First-principles data

At the r2SCAN+rVV10 level, tetragonal (P42/nmc) HfO2 with N on 3.12% of the anion sites and compensating vacancies on 1.56% of the O sites (stress-free, Hf32O61N2 cell) (remark: the tetragonal cell is distorted, and is tetragonal only on average) shows a mean atomic charge of Hf from Bader analysis of 2.72 e, a mean atomic charge of O from Bader analysis of -1.37 e and a mean atomic charge of N from Bader analysis of -1.79 e.
At the LAK with a full core hole on r2SCAN geometries level, an O atom (neighbours Ga at 1.86 Å (which has 5 O), Zn at 1.94 Å (4 O), In at 2.13 Å (5 O); 2.62 Å from the defect) at an O vacancy (charge 0; the missing O was bonded to 2 Ga and 1 Zn; nearest metals Zn at 1.6 Å, Ga at 1.8 Å, Ga at 1.8 Å, Zn at 3.2 Å and In at 3.4 Å) in amorphous InGaZnO4 generated with a cooling rate of 270 K/ps (broadening of 1 eV, energy axis shifted so the ZnO peak matches experiment) (remark: such values missed their lab check; a learned potential made the glass) shows an O K-edge onset energy (σ = 0.25 Mb) of 531.00 eV, an O K-edge XAS centroid (528–548 eV) of 538.41 eV, a 1st peak energy in O K-XANES (of 3 peaks) of 535.1 eV, a position of the 2nd of 3 oxygen K-edge absorption peaks of 540.0 eV and a photon energy at the 3rd of 3 O K-edge absorption maxima of 545.5 eV.
At the ωB97M-V//ωB97X-D3(BJ) level, gaseous MoH3 (name: molybdenum trihydride) shows a Mo 4d character of the orbital vacated on vertical ionization of 80 %, a Mo 5s character of the orbital vacated on vertical ionization of 14 % and a hole-orbital RMS radius (vertical ionisation) of 1.3 Å.
According to optB88-vdW//rev-vdW-DF2, BH3 on Cl/Mo(110) at an Cl precoverage of 8.9 atoms/nm² (in-plane cell area 1.12 nm²) (remark: the same calculation in rev-vdW-DF2 missed its lab check on clean surfaces; the layer rearranges into a higher form than its reference, and a lower one may exist) has an adsorption energy ΔE_ads (exothermic negative) of -0.96 eV and a ΔΔE_ads vs. clean surface (positive = weaker binding) of 1.85 eV.
According to a mean-field microkinetic model on r2SCAN+rVV10//rev-vdW-DF2 (worse than guessing on published processes), thermal ALD of WSi2 on Si-terminated tetragonal WSi2(112) from W(CO)6, then SiH3N(CH3)2 (doses: 10 Pa for 2 s then 100 Pa for 10 s, with 5 s purges) (remark: this model missed its lab check; growth from the precursor alone may be false; the model has no sink for the precursor's carbon, so any that stays limits growth; saturation is unsure, as dense layers rebuild the surface; no growth of WSi2, with solid SiO2 favoured; that may be false, as this functional puts deposition too far uphill; not yet steady) has a net Si atom uptake per ALD cycle at 200 °C of 0.00 atoms/nm² and a net W atom uptake per ALD cycle at 200 °C of 0.00 atoms/nm².
At the r2SCAN+rVV10 level, an unsupported (111) nanosheet comprising 5 cationic layers of m-ZrO2 (P21/c) (H2O coverage of 1 per 49 Å² on each side) (remark: not checked against measurements) shows a cation interlayer distance d_1,2, counted from the surface and averaged over the two sides of the slab of 2.845 Å and a cation interlayer distance d_2,3, counted from the surface and averaged over the two sides of the slab of 2.848 Å.
At the scalar-relativistic PBE0 level, an isolated neutral Rb–Ru atom pair (lowest-energy electronic solution found, vs. two non-interacting atoms) (remark: not checked against measurements) shows an energy relative to the separated atoms at R = 0.7 Å of 795.3 eV, an energy relative to the separated atoms at R = 0.8 Å of 493.5 eV, an energy relative to the separated atoms at R = 0.9 Å of 306.6 eV, an energy relative to the separated atoms at R = 1 Å of 190.4 eV, an energy relative to the separated atoms at R = 1.1 Å of 119.7 eV and an energy relative to the separated atoms at R = 1.2 Å of 75.93 eV.
At the B2GP-PLYP-D3(BJ)//ωB97X-D3(BJ) level, the gas-phase dissociative electron attachment e⁻ + RuHF3 → RuF3⁻ + H (remark: not checked against measurements; a ground state's spin is unsure) shows a thermodynamic threshold (T = 0 K) of -0.79 eV.